Calculated properties

formula, case, theory, intrinsic atomic orbital charge on V [e], intrinsic atomic orbital charge on the catecholate ligand [e], mean intrinsic atomic orbital charge per hydroxide ligand [e], intrinsic atomic orbital charge on the oxo ligand [e], intrinsic atomic orbital charge on the water ligand [e], intrinsic atomic orbital charge on the most positive H [e]
[VO(C6H4O2)(OH)2(H2O)]⁻(aq), "distorted octahedral, singlet, ligand bound by 2 phenolic O; ligand, in any protonation state: catecholate", ωB97M-V/SMD//B3LYP-D4 with no outer waters, 1.47, -1.15, -0.42, -0.53, 0.05, 0.415